Calculations on an O atom (bonded to 1 In, 1 Ga and 1 Zn; 3.66 Å from the defect) at interstitial H (charge -1; as a hydroxyl; nearest metals Ga at 2.4 Å, Zn at 2.6 Å, In at 2.8 Å, Zn at 3.3 Å and Zn at 3.4 Å) in InGaZnO4 in a low-density amorphous state at 4.75 g/cm³ with HSE06 on r²SCAN geometries (remark: such values missed their lab check; a learned potential made the glass; metals trap two of the electrons, and in HSE06 such forms are almost never as stable as charge +1; includes a lasting rearrangement of the glass) yield an oxygen-17 quadrupolar coupling C_Q of 4.94 MHz.